Calculated properties

Crystal & Symmetry & Functional & Shear modulus [GPa] & Young's modulus [GPa] \\
\hline
SbI2Cl & P1 & r²SCAN+rVV10 & 5 & 12 \\
TiMnCo$_{4}$Ge$_{2}$ & P4/mmm & DFT-r2SCAN & 104 & 267 \\
MnBe$_{4}$Al & P6$_{3}$mc & DFT-r2SCAN & 133 & 292 \\
Co$_{4}$Si$_{7}$ & R-3m & DFT-r2SCAN & 99 & 257 \\
Nb$_{33}$B$_{6}$N$_{14}$ & P321 & DFT-r2SCAN & 130.3 & 336 \\
Sn$_{2}$Sb & R-3m & r²SCAN+rVV10 & 23 & 57 \\
MgRu$_{6}$Si$_{5}$ & Immm & DFT-r2SCAN & 124 & 319 \\
CsAgCoF$_{6}$ & P-1 & r²SCAN+U & 19 & 46 \\
HfTa$_{2}$C$_{2}$ & R-3m & DFT-r2SCAN & 175 & 430 \\
TiTcO$_{4}$ & C2/m & DFT-r2SCAN & 97 & 253 \\
CaSe & P6$_{3}$/mmc & DFT-r2SCAN & 34 & 83 \\
FeNbTe & F-43m & DFT-r2SCAN & 51 & 135 \\
Al$_{3}$O$_{4}$(OH) & C2 & DFT-r2SCAN & 159 & 385 \\
Mn$_{5}$Ir$_{3}$Pd$_{4}$ & P4/mmm & DFT-r2SCAN & 83 & 216 \\
Cu$_{2}$MgO$_{4}$ & Fd-3m & r²SCAN+U & 65 & 174 \\
MgNi2Pd9Te2 & Pm & DFT-r2SCAN & 32 & 88 \\